First-principles data

Calculations on UPoO (space group P4/nmm) with r2SCAN yield a ρ of 10.38 g/cm³, an E_compound − E_competing phases of -35 meV/atom, a cohesive energy of the solid of 5.75 eV/atom and an electronic DOS g(EF) of 0.21 per eV per atom.
Calculations on maldonite (Au2Bi) with r2SCAN+rVV10 yield a ρ of 15.77 g/cm³, an E_compound − E_competing phases of 13 meV/atom, a cohesive energy of the solid of 3.38 eV/atom and an electronic DOS g(EF) of 0.21 per eV per atom. In the lab, Au2Bi (Fd-3m) shows a density of 15.891 g/cm³ (maldonite, X-ray density).
With r2SCAN, we obtain for BaBe3O4H (space group Pmn2_1) a ρ of 4.36 g/cm³ and a cohesive energy of the solid of 5.60 eV/atom.
Calculations on Rh3ZnB (space group Pm-3m) with r2SCAN yield a ρ of 9.73 g/cm³, an E_compound − E_competing phases of 161 meV/atom, a cohesive energy of the solid of 5.02 eV/atom and an electronic DOS g(EF) of 0.74 per eV per atom.
Calculations on strontium palladium arsenide (SrPd2As2) (space group P4/mmm) with r2SCAN yield a ρ of 7.40 g/cm³, an E_compound − E_competing phases of 18 meV/atom, a cohesive energy of the solid of 3.97 eV/atom and an electronic DOS g(EF) of 0.26 per eV per atom.
With r2SCAN+rVV10, we obtain for MgSnI4 (space group P-31m) a ρ of 4.79 g/cm³, an E_compound − E_competing phases of 11 meV/atom and a cohesive energy of the solid of 2.71 eV/atom.
Calculations on thallium lead selenide (TlPb2Se6) (space group I4/mcm) with r2SCAN+rVV10 yield a ρ of 7.35 g/cm³, an E_compound − E_competing phases of 32 meV/atom, a cohesive energy of the solid of 3.10 eV/atom and an electronic DOS g(EF) of 0.52 per eV per atom.
Calculations on Ra3SbO (space group Pm-3m) with r2SCAN+rVV10 yield a ρ of 7.92 g/cm³, an E_compound − E_competing phases of 88 meV/atom, a cohesive energy of the solid of 3.72 eV/atom and an electronic DOS g(EF) of 0.50 per eV per atom.
Calculations on scandium nickel ruthenium phosphide (ScNi3Ru3P4) (space group P-6) with r2SCAN yield a ρ of 7.71 g/cm³, a cohesive energy of the solid of 5.38 eV/atom and an electronic DOS g(EF) of 0.501 per eV per atom.
With r2SCAN, we obtain for beryllium cobalt oxide (BeCo2O4) (space group Fd-3m) a ρ of 5.62 g/cm³, an E_compound − E_competing phases of 18 meV/atom and a cohesive energy of the solid of 5.30 eV/atom.
With PBEsol, we obtain for MgV2Rh2 intermetallic (space group I4/mmm) a ρ of 7.99 g/cm³ and an electronic DOS g(EF) of 0.73 per eV per atom.
With r2SCAN+rVV10, we obtain for β-cadmium indium selenide (space group I-4) a ρ of 5.46 g/cm³, an E_compound − E_competing phases of -25 meV/atom and a cohesive energy of the solid of 3.20 eV/atom. In experiments on CdIn2Se4 (I-4), the density is 5.54 g/cm³ (β).